First-principles data

At the r2SCAN meta-GGA level, Nd$_{2}$Ti$_{4}$O$_{11}$ in C2/c, No. 15 shows a volume of 12.3 Å³/atom.
At the r2SCAN meta-GGA level, Rb$_{2}$ThO$_{3}$ in C2/m, No. 12 shows a volume of 20.2 Å³/atom.